DFT-r2SCAN gives a (1 1 0)-oriented surface of tetragonal SnGeSb2 (#122) (5.7-Å-thick slab) (remark: doubtful: it includes the strain energy of another functional's geometry) a surface energy of 0.08 J/m2.
PET-OMAD-S (machine-learned potential) predicts that a (11-20)-oriented surface of trigonal CaAl2PbSi (#156) (8.7-Å-thick slab) has a surface energy of 0.68 J/m2.
DFT-PBEsol gives a (0 0 1)-oriented surface of tetragonal lanthanum dicarbide (16.3-Å-thick slab) a surface energy of 0.93 J/m2.
DFT-PBE gives a (0 0 1)-oriented surface of face-centered cubic zirconium (9.1-Å-thick slab) a surface energy of 1.41 J/m2. Experimentally, Zr (α (hcp), P63/mmc) has a mean surface energy of 1.9 J/m².
PET-MAD-S 1.6+D3(BJ) (machine-learned potential) predicts that a (11-20)-oriented surface of trigonal calcium nitride chloride (Ca2NCl) (#164) (7.2-Å-thick slab) has a surface energy of 1.08 J/m2.
DFT-PBEsol predicts that the (10-11) surface of AlB2-type ScB2 (P6/mmm) (10.7 Å film) has a surface energy of 2.63 J/m2.
RPBE predicts that a (0 0 1)-oriented surface of cubic niobium carbide (11.1-Å-thick slab) (remark: doubtful: it includes the strain energy of another functional's geometry) has a surface energy of 1.21 J/m2. Experiment gives NbC (Fm-3m) a mean surface energy of 2.35 J/m².
DFT-r2SCAN predicts that a (1 1 0)-oriented surface of orthorhombic TiSnS4 (#74) (7.5-Å-thick slab) (remark: doubtful: it includes the strain energy of another functional's geometry) has a surface energy of 0.37 J/m2.
MACE-MPA-0 (machine-learned potential) gives the (001) surface of MnP-type NiSi (Pnma) (8.3 Å film) a surface energy of 1.88 J/m2.
DFT-PBEsol predicts that a (11-20)-oriented surface of rhombohedral MgZnS2 (#160) (3.9-Å-thick slab) has a surface energy of 0.47 J/m2.
DFT (LDA) gives a (11-20)-oriented surface of WC-type tantalum carbide (7.6-Å-thick slab) (remark: doubtful: it includes the strain energy of another functional's geometry) a surface energy of 2.94 J/m2. When TaC (phase not stated) is measured, the mean surface energy is 1.29 J/m² (1373 K).
DFT-PBEsol gives a (1 0 0)-oriented surface of orthorhombic PdNiSi2 (#31) (6.8-Å-thick slab) a surface energy of 1.81 J/m2.